DFT results

[harmonic transition-state theory on RPBE//rev-vdW-DF2] reaction Mo((CH3)3CN)2(C2H5)Cl* → Mo((CH3)3CN)2(C2H4)Cl* + H* on Mo(110): log10 of the backward rate constant in s⁻¹ (300 °C, per site at unit coverages) = 3.3
[harmonic transition-state theory on rev-vdW-DF2] SiH3SiH2(a) → SiH3(a) + SiH2(a) on the ruthenium (10-15) surface (remark: this method missed its lab check on barriers; a lower path, on which other bonds change too, may exist): log10 of the backward rate constant in s⁻¹ (300 °C, per site at unit coverages) = 4.3
[harmonic transition-state theory on optB88-vdW//rev-vdW-DF2] surface decomposition of SiHF3* to SiHF2* + F* on the Si termination of TiSi2(111) in the C54 phase (remark: the same calculation in rev-vdW-DF2 missed its lab check on barriers; a lower path, on which other bonds change too, may exist): log10 of the backward rate constant in s⁻¹ (300 °C, per site at unit coverages) = 3.6, log10 of the reaction probability per collision from the gas (300 °C) = -10.8
[harmonic transition-state theory on r²SCAN+rVV10//rev-vdW-DF2] reaction Mo(N(CH3)2)4* → Mo(N(CH3)2)3* + N(CH3)2* on Si-terminated tetragonal MoSi2(112) precovered with 15.7 Si per nm², 1.65 nm² cell (remark: the same calculation in rev-vdW-DF2 missed its lab check on clean surfaces' barriers; the surface itself rearranges; an adsorbed state may be short-lived; the layer rearranges into a lower form than its reference; the barrier may be too high, as the path starts above the reactants' lowest state; the search may have missed a lower arrangement of the layer; the layer is metastable): log10 of the backward rate constant in s⁻¹ (300 °C, per site at unit coverages) = -5.8
[harmonic transition-state theory on rev-vdW-DF2] H abstraction from H2O2* by Me-amd* yielding OOH* and HMe-amd* on the (111) surface of rhodium, HMe-amd: N,N'-dimethylacetamidine, Me-amd: N,N'-dimethylacetamidinate (remark: this method missed its lab check on barriers; a bond is so stretched that an adsorbate may be little more than its pieces; further bonds break past the saddle): log10 of the backward rate constant in s⁻¹ (300 °C, per site at unit coverages) = 11.8